{"formula": "Ba4Mg3ZnAl2", "sg": "Cm, No. 8", "xc": "r²SCAN+SOC", "density of electronic states g(E) within roughly 0.4 eV on either side of the Fermi level [states/eV per atom]": 0.696, "enthalpy of mixing ΔH_mix from the Immm end members Ba2Zn2Al and Ba2Mg2Al [meV per atom]": 12.69}